Hf2ZrS2Se4 in P3m1 by rSCAN => CBM effective mass 0.63 m0
K2CoO2F in P-3m1 by DFT-HSE06 => CBM effective mass 2.43 m0
PbTiF6 in Fm-3m by DFT-r2SCAN (remark: doubtful) => CBM effective mass 4.97 m0
RbBeSb in P-6m2 by DFT-PBEsol => CBM effective mass 0.46 m0
InGaSSe in R3m by LDA (VWN) => CBM effective mass 0.13 m0
Ag2HgSiS4 in I-42m by DFT-HSE06 => CBM effective mass 0.21 m0
Li4HgP2 in R-3m by DFT-r2SCAN => CBM effective mass 0.49 m0
SnSi5N8 in Pm by DFT-PBEsol => CBM effective mass 0.51 m0
SrCa2As2 in P-3m1 by rMGGAC (remark: doubtful: the run may have ended in a false, metastable or unconverged electronic or spin state) => CBM effective mass 0.69 m0
In4HfO8 in C2/m by DFT-PBEsol => CBM effective mass 0.26 m0
Hf2CN4 in P-3m1 by DFT-r2SCAN => CBM effective mass 0.91 m0
Al3P2As in Imm2 by DFT-PBEsol (remark: doubtful) => CBM effective mass 0.31 m0